| formula | symmetry | system | method | remark | result |
|---|---|---|---|---|---|
| RbAgCuBr4 | I-4m2 | - | r2SCAN+D3(BJ) | - | density of states N(E) averaged over approximately EF ± 0.4 eV 0.194 states/eV per atom |
| monoclinic Au10BiIn | C2 | -1% biaxial strain in the (100) plane | PBE | - | density of states N(E) averaged over approximately EF ± 0.4 eV 0.290 states/eV per atom; strain energy per atom 1.749 meV per atom; half-trace of the in-plane stress tensor (compression negative) -1.548 GPa |
| orthorhombic Mo2S8VW | Imm2 | - | GFN1-xTB (tight binding) | doubtful: it relaxed to a cell whose proportions differ from the given one's by over 8% | density of states N(E) averaged over approximately EF ± 0.4 eV 0.393 states/eV per atom |
| Sn4S5Se3 | Pm | on the lattice of W4S5Se3 | optB88-vdW | - | density of states N(E) averaged over approximately EF ± 0.4 eV 0.389 states/eV per atom |
| monoclinic Hf5N7Zr2 | C2/m | at 3 GPa | LDA | - | density of states N(E) averaged over approximately EF ± 0.4 eV 0.304 states/eV per atom |
| monoclinic Hf2N6Ti3V | Cm | - | r2SCAN | - | density of states N(E) averaged over approximately EF ± 0.4 eV 0.389 states/eV per atom |
| LiMg2Mn3O8 | R3m | - | LDA | - | density of states N(E) averaged over approximately EF ± 0.4 eV 0.231 states/eV per atom; spin polarization around the Fermi energy -90.10 %; largest local magnetic moment (spin contribution) 2.192 μ_B |
| trigonal C2SiTa | P3m1 | P3m1 order with 12% unlike pairs | PBE | - | density of states N(E) averaged over approximately EF ± 0.4 eV 0.225 states/eV per atom; relative energy taking the P3m1 atomic ordering with 25% unlike-species pairs as zero -46.03 meV per atom |
| monoclinic CdO6Sn5 | Pm | at 2.5 GPa | PBE+D3(BJ) | - | density of states N(E) averaged over approximately EF ± 0.4 eV 0.072 states/eV per atom |
| tetragonal Ag2BiLi4Sb | P4/nmm | +1% uniaxial strain along [100], other dimensions held | LDA | - | density of states N(E) averaged over approximately EF ± 0.4 eV 0.173 states/eV per atom; strain energy per atom 0.540 meV per atom; axial stress under uniaxial loading (tensile positive) 1.097 GPa |
| ZrTi6N7 | R-3m | - | PBE | - | density of states N(E) averaged over approximately EF ± 0.4 eV 0.421 states/eV per atom |
| ZrWO4 | Pc | - | PBE | - | density of states N(E) averaged over approximately EF ± 0.4 eV 0.381 states/eV per atom |
| tetragonal Co2Fe3Ni7 | P-4m2 | - | r2SCAN | - | density of states N(E) averaged over approximately EF ± 0.4 eV 0.518 states/eV per atom; spin polarization around the Fermi energy -47.54 %; largest local magnetic moment (spin contribution) 3.072 μ_B |
| trigonal CGeSiSn | P3m1 | at 16 GPa | r2SCAN | - | density of states N(E) averaged over approximately EF ± 0.4 eV 0.207 states/eV per atom |
| monoclinic Se10Sn3Zr2 | C2/m | +2% biaxial strain in the (100) plane | PBE+D3(BJ) | doubtful | density of states N(E) averaged over approximately EF ± 0.4 eV 0.256 states/eV per atom |
| NiAs | Cmc21 | - | PBEsol | - | density of states N(E) averaged over approximately EF ± 0.4 eV 0.552 states/eV per atom |